{"compound": "amorphous In-Ga oxide (In:Ga = 1:2)", "system": "Ga atom (neighbours O at 1.87, 1.88 and 1.92 Å; H at 1.54 Å; nearest metal In at 2.93 Å; 1.54 Å from the defect) at an O vacancy holding two H (charge 0; as two H on metals; the missing O was bonded to 1 In and 2 Ga; nearest metals Ga at 1.9 Å, In at 2.4 Å, In at 3.1 Å, Ga at 3.3 Å and Ga at 3.4 Å)", "method": "HSE06 on r2SCAN geometries", "remark": "such values missed their lab check; a learned potential made the glass; includes a lasting rearrangement of the glass", "⁷¹Ga quadrupole coupling constant (C_Q) [MHz]": -34.2, "EFG asymmetry parameter η": 0.46}